Computed values

Task: estimate the r2SCAN+D3(BJ) result for N4WY2 [Fddd] (at the lattice parameters of La2WN4) (remark: without LO-TO splitting).
Answer: highest zone-center phonon frequency 877 cm-1

Q: What does SevenNet-0 (machine-learned potential) give for Sc2Se3 [Pnma] ((001) plane strained biaxially by +1.5%) (remark: without LO-TO splitting)?
A: The highest zone-center phonon frequency is 242 cm-1.

Task: estimate the rVV10 result for SbF3 [Ama2] (remark: without LO-TO splitting).
Answer: highest zone-center phonon frequency 520 cm-1

Task: estimate the DFT-PBEsol result for Ge3C [R3m] (remark: without LO-TO splitting).
Answer: highest zone-center phonon frequency 616 cm-1